Formula & Space group & Functional & a-axis hole mass m$_h$,a [m_0] & Hole eff. mass (b direction) [m_0] & Hole effective mass along the c axis [m_0] \\
\hline
RbZnI$_3$ & Cmc2$_1$ & r²SCAN+rVV10 & 0.89 & 3.6 & 4.5 \\